GGA-PBEsol run on zincblende AlP (#216), (110) slab, film 9.7 angstroms in thickness finished: γ_surf = 1.00 J m-2
GGA-PBE run on orthorhombic ZrTa2C3 (#59), (010) slab, film 6.8 angstroms in thickness finished: γ_surf = 1.45 J m-2